DFT results

compound & system & theory & remark & energy of mixing from AlTe and GaTe as such sheets [meV/atom] \\
\hline
AlGaTe$_{2}$ & ultrathin sheet & r²SCAN & - & -19.36 \\
AlGa3Te4 & sheet & DFT-LDA & doubtful: it includes the strain energy of another functional's geometry & -9.067 \\